ordered Tl3Si0.5Ge0.5F7 (Cmmm, No. 65) / DFT-PBEsol / calculated band gap: 3.4 eV
MoSSe (P-6m2, No. 187), arsenic on the selenium site (AsSe) (site 2 of 2), sublattice concentration 1/12 / GFN1-xTB (tight binding) (remark: doubtful: it relaxed to a cell whose proportions differ from the given one's by over 8%) / calculated gap between filled and empty levels: 0.000 eV
PbAs2O6 (P-31m, No. 162) / GW (G0W0 from PBE) / calculated band gap: 4.0 eV
Sr2ZrRuO6 (I4/m, No. 87), nitrogen on the oxygen site (NO) (6-fold site), x_N = 16.7% / MS2 / density of states within about 0.4 eV of the Fermi level: 0.165 states/eV per atom / spin polarisation near the Fermi level: 50.25 % / net spin moment of the cell: 2.849 μB / largest spin moment on one atom: 1.639 μB